Calculated properties

According to GFN1-xTB (tight binding), Ti3ReS8 (space group P-6m2) (at 0.5 GPa) (remark: doubtful: it relaxed to a cell whose proportions differ from the given one's by over 8%) has a volume of 16.8 Å³/atom.